6H-LiBa₃Ru₂O₉, neutral oxygen vacancy (6-fold site), 30-atom host supercell
functional: DFT (PBE)
remark: not the ground state; doubtful
mean density of states in a window of roughly ±0.4 eV centred on E_F: 0.290 states/eV per atom
near-E_F spin polarization: 29.38 %
net magnetic moment of the simulation cell (spin only): 9.998 μB
maximum spin magnetic moment on a single atom: 1.351 μB

LiGe (lithium germanide) (I4₁/amd, #141), silicon atom occupying a germanium lattice site (site 1 of 2), dopant: Si, 16.7%
functional: DFT (r2SCAN)
mean density of states in a window of roughly ±0.4 eV centred on E_F: 0.202 states/eV per atom

LaPt₅ intermetallic (P6/mmm, #191), barium atom occupying a lanthanum lattice site, dopant: Ba, 25%
functional: WC
mean density of states in a window of roughly ±0.4 eV centred on E_F: 0.679 states/eV per atom

ReO3 (P6322), Nb substituting for Re, under +1.5% of biaxial strain in the (0001) plane, 16.7% Nb
functional: DFT (PBEsol)
mean density of states in a window of roughly ±0.4 eV centred on E_F: 0.251 states/eV per atom

MgInAl₂Si₂ (magnesium indium aluminum silicide) (Pmn2₁, #31)
functional: DFT (LDA)
mean density of states in a window of roughly ±0.4 eV centred on E_F: 0.334 states/eV per atom

TaMoS3Se (P3m1)
functional: rev-vdW-DF2
mean density of states in a window of roughly ±0.4 eV centred on E_F: 0.387 states/eV per atom

Hf₂ZrTiN₄ (hafnium zirconium titanium nitride) (C2/m, #12)
functional: DFT (r2SCAN)
mean density of states in a window of roughly ±0.4 eV centred on E_F: 0.366 states/eV per atom

SnSiGe₂ (P3m1, #156), arsenic atom occupying a germanium lattice site (next to 1 Ge and 3 Sn), biaxial ε_∥ = +2% on (0001), 12.5% As
functional: DFT (PBE)
mean density of states in a window of roughly ±0.4 eV centred on E_F: 0.218 states/eV per atom

Be4CuZn (F-43m), Pt substituting for Cu, 12.5% Pt
functional: DFT (PBE)
mean density of states in a window of roughly ±0.4 eV centred on E_F: 0.147 states/eV per atom

gamma-TiCu (P4/nmm, #129), neutral copper vacancy, 32-atom host supercell
functional: DFT (LDA)
mean density of states in a window of roughly ±0.4 eV centred on E_F: 0.664 states/eV per atom

HfZrSe₂Te₂ (P3̄m1, #164), neutral zirconium antisite on the hafnium site, 24-atom host supercell
functional: r2SCAN+rVV10
mean density of states in a window of roughly ±0.4 eV centred on E_F: 0.222 states/eV per atom

ScZrCo₄ intermetallic (F4̄3m, #216), neutral cobalt vacancy, 24-atom host supercell
functional: DFT (LDA)
mean density of states in a window of roughly ±0.4 eV centred on E_F: 1.232 states/eV per atom

Ru₂CoNi intermetallic (Pmmm, #47)
functional: RPBE
mean density of states in a window of roughly ±0.4 eV centred on E_F: 1.304 states/eV per atom
near-E_F spin polarization: -7.25 %
maximum spin magnetic moment on a single atom: 1.010 μB

Co₃S₄ (cobalt sulfide) (I4₁/amd, #141), neutral oxygen interstitial defect, 28-atom host supercell
functional: DFT (PBEsol)
mean density of states in a window of roughly ±0.4 eV centred on E_F: 0.570 states/eV per atom

MoReS₂Te₂ (Imm2, #44)
functional: DFT (r2SCAN)
remark: doubtful: the average over energy may be far from the value at the Fermi level itself, and can even change the other way
mean density of states in a window of roughly ±0.4 eV centred on E_F: 0.382 states/eV per atom

Pt₃Pd₂Ni₃Si₄ (platinum palladium nickel silicide) (Pm, #6)
functional: optB86b-vdW
mean density of states in a window of roughly ±0.4 eV centred on E_F: 0.212 states/eV per atom

Ni2Si (Pnma), neutral Si-on-Ni antisite (site 1 of 2), 24-atom cell
functional: DFT (PBEsol)
mean density of states in a window of roughly ±0.4 eV centred on E_F: 0.406 states/eV per atom

TiIrO₄ (titanium iridium oxide) (Cmmm, #65), neutral iridium vacancy, 24-atom host supercell
functional: LAK
mean density of states in a window of roughly ±0.4 eV centred on E_F: 0.503 states/eV per atom

TiTaSi₄ (titanium tantalum silicide) (Amm2, #38)
functional: DFT (PBE)
mean density of states in a window of roughly ±0.4 eV centred on E_F: 0.404 states/eV per atom

C14 ZrOs₂, neutral osmium vacancy (6-fold site), 36-atom host supercell
functional: DFT (r2SCAN)
mean density of states in a window of roughly ±0.4 eV centred on E_F: 0.859 states/eV per atom

Ti₂SiGe (C2/m, #12), biaxially strained by +2.4% in the ordered crystal's own (001) plane
functional: DFT (PBE)
mean density of states in a window of roughly ±0.4 eV centred on E_F: 0.615 states/eV per atom

Ag₃Cu₃Sn₂ intermetallic (Pmm2, #25), indium atom occupying a tin lattice site (site 2 of 2), dopant: In, 25%
functional: DFT (PBE)
remark: doubtful
mean density of states in a window of roughly ±0.4 eV centred on E_F: 0.261 states/eV per atom

CsCl-type IrAl, neutral aluminum antisite on the iridium site, 32-atom host supercell
functional: DFT (PBE)
remark: doubtful
mean density of states in a window of roughly ±0.4 eV centred on E_F: 0.255 states/eV per atom

PdNiGe (P4/nmm), Co substituting for Ni, 25% Co
functional: DFT (PBEsol)
mean density of states in a window of roughly ±0.4 eV centred on E_F: 0.257 states/eV per atom